At the DFT-r2SCAN level, B on Si's site in NiSi2 in Fm-3m (remark: not checked against measurements; the real crystal may never be dilute in its defects) shows a formation energy relative to that of B's most stable site (extreme Ni-rich limit, where a native defect costs no energy) of 0.00 eV, a formation energy relative to that of B's most stable site (extreme Si-rich limit, where a native defect costs no energy) of 1.13 eV and a formation energy relative to that of B's most stable site (chemical potentials midway between their two extremes) of 0.01 eV. At the transition-state theory on rev-vdW-DF2//r2SCAN+rVV10 level, the reaction RuO4 → RuO3* + O* at a full inhibitor layer of 1,3-dimethylimidazol-2-ylidene (bound by IMe → C5H7N2* + ½ H2; 3.8 per nm²) on bare Ru(0001) (1.57 nm² cell, gas at 10 Pa) (remark: not checked against measurements; from a constrained structure, not a true saddle; its electronic state is in doubt; the adsorbed precursor is ionized, so this holds only at about one per cell; the inhibitors move aside, over an unknown barrier; the top may be a constrained point on the way into the layer; with estimated vibrations) shows a log10 of the net rate per site in s⁻¹, ignoring competing reactions (150 °C) of 4.0, a log10 of the net rate per site in s⁻¹, ignoring competing reactions (250 °C) of 3.1 and a log10 of the net rate per site in s⁻¹, ignoring competing reactions (350 °C) of 2.4. At the HSE06 on r2SCAN geometries level, InAs:Ge (F-43m, [Ge] = 1.1×10²¹ cm⁻³, 6.25% of the As sublattice) (periodic array of neutral dopants, at the undoped r2SCAN+rVV10 lattice, no spin-orbit coupling) (remark: not checked against measurements) shows a Fermi level below the valence band edge (undoped host with as many holes in rigid bands) of 0.295 eV and a density of states at the Fermi level (undoped host with as many holes in rigid bands) of 6e+21 per eV per cm³. At the PBEsol (partly with r2SCAN force constants) + T-matrix and Boltzmann transport level, an Er_Zn center in ZnO (zinc oxide) (charge +1, no free-carrier scattering, 1e20 defects/cm³, averaged over directions) (remark: the same calculation in r2SCAN missed its lab check on dopants that give free carriers; the defect's scattering is probably a little low) shows a reduction of the lattice thermal conductivity at 300 K of 44 % and an added thermal resistivity at 300 K of 17 m K/kW. According to HSE06 on r2SCAN geometries, a Zn atom (neighbours O at 1.93, 1.93 and 2.08 Å; nearest metal Ga at 2.81 Å; 2.14 Å from the defect) at an O vacancy holding one H (charge 0; as H on metal; the missing O was bonded to 2 Ga and 1 Zn; nearest metals Ga at 1.6 Å, Zn at 2.1 Å, Ga at 2.3 Å, Ga at 3.1 Å and Zn at 3.1 Å) in amorphous 1:2:1 indium-gallium-zinc oxide (remark: not checked against measurements; a learned potential made the glass; the isotropic part lacks core polarization; this form is never the stable one in HSE06) has an isotropic ⁶⁷Zn hyperfine coupling of 226 MHz, a principal ⁶⁷Zn hyperfine value (smallest in size) of 214 MHz, a principal ⁶⁷Zn hyperfine value (middle in size) of 217 MHz and a principal ⁶⁷Zn hyperfine value (largest in size) of 245 MHz. At the DFT-PBEsol level, anatase TiO2 with 1 Ti replaced by Sn in a supercell of 8 formula units (stress-free) (remark: the same calculation in r2SCAN+rVV10 missed its lab check; these methods wrongly put other TiO2 phases below rutile) shows an energy relative to the rutile phase of -33.6 meV per formula unit. According to scalar-relativistic MP2, a single gas-phase pair of neutral K and Tl atoms (lowest electronic state found, head-on collision, by centre-of-mass energy) (remark: not checked against measurements; lacks spin-orbit coupling, which matters here) has a distance of closest approach (at 1 eV) of 2.454 Å, a distance of closest approach (at 3 eV) of 2.158 Å, a distance of closest approach (at 10 eV) of 1.805 Å, a distance of closest approach (at 30 eV) of 1.479 Å and a distance of closest approach (at 100 eV) of 1.148 Å. According to ωB97X-D3(BJ), gaseous TiCp(NMe2)3⁺ (doublet, cation of: (cyclopentadienyl)tris(dimethylamido)titanium) has a shortest Ti-C distance (center to ligand) of 2.322 Å, a longest Ti-C distance (center to ligand) of 2.377 Å, a shortest Ti-N distance (center to ligand) of 1.860 Å, a longest Ti-N distance (center to ligand) of 2.113 Å, a smallest Cp-Ti-N angle of 108 degrees and a largest Cp-Ti-N angle of 120 degrees. At the r2SCAN+rVV10 level, Ga-doped wurtzite Al0.67Sc0.33N with Ga on 16.7% of cation sites ((0001) film at 0% biaxial strain, one quasi-random Al24Sc16Ga8N48 cell, single domain) (remark: not checked against measurements) shows an elastic constant C11 of 306 GPa, an elastic constant C12 of 150 GPa, an elastic constant C13 of 132 GPa, an elastic constant C33 of 217 GPa and an elastic constant C44 of 96 GPa. At the r2SCAN+rVV10 level, Fe/1T-HfSe2 monolayer with one upper-face Se monovacancy (one Fe atom, no substrate) (at the transition state for passing through) (remark: the spin state depends on the k-mesh) shows a Hirshfeld moment of Fe of 2.56 μB and a net spin moment of 4 μB. According to RPBE//rev-vdW-DF2, dissociation of adsorbed CH3CHCH into CH2CHCH* and H* on Al-terminated θ-CuAl2(001) (remark: not checked against measurements) has a reaction energy (each species adsorbed separately) of 0.59 eV. According to r2SCAN+rVV10//rev-vdW-DF2, the dissociation of adsorbed SiFI2 into adsorbed SiI2 and adsorbed F on the Si-terminated (021) surface of C49-TiSi2 (indexed with a < c < b) (remark: the same calculation in rev-vdW-DF2 missed its lab check; the surface itself rearranges; only an estimate, as no saddle converged) has an activation barrier from the adsorbed reactant of 0.73 eV.